Computed values

At the MS-B86bl level, Ni5Ge3 (space group P63/mcm) shows a density of states within about 0.4 eV of the Fermi level of 0.395 states/eV per atom.